O9 P3 Sc1 (R3, #146) was studied in r²SCAN, where its calculated band gap equals 6.14 eV.
Within HSE, Cl5 Cs1 Li4 (Pmc2_1, #26) is found to have a calculated band gap of 6.75 eV.